First-principles data

OFR2 run on Hf4NbC4 [I4/m] (remark: doubtful: it includes the strain energy of another functional's geometry) finished: ΔH_f = -0.96 eV/atom
DFT-PBEsol run on Pb4S3Se2Te3Zn4 [Pm] finished: ΔH_f = -0.38 eV/atom
MS0 run on rubidium sodium zinc fluoride (Rb2NaZnF6) [Fm-3m] finished: ΔH_f = -2.43 eV/atom
DFT-PBEsol run on lithium calcium niobium oxide (Li2CaNb2O7) [I4/mmm] finished: ΔH_f = -2.76 eV/atom
HSE06+D3(BJ) run on zirconium titanium tungsten sulfide (Zr2TiWS8) [P-3m1] (remark: doubtful: it includes the strain energy of another functional's geometry) finished: ΔH_f = -1.38 eV/atom
AM05 run on LuHfNi2Ga4 intermetallic [Amm2] (remark: doubtful: it includes the strain energy of another functional's geometry) finished: ΔH_f = -0.65 eV/atom
DFT-HSE06 run on CdPb4S4Se [R3m] finished: ΔH_f = -0.56 eV/atom
PET-OMat-S (machine-learned potential) run on Ga2Ge2S5 [P-3m1] (remark: doubtful: it includes the strain energy of another functional's geometry) finished: ΔH_f = -0.37 eV/atom